Formula & Space group & Theory & Calculated band gap [eV] \\
\hline
Rb$_2$LiVI$_6$ & C2/m & HSE & 1.71 \\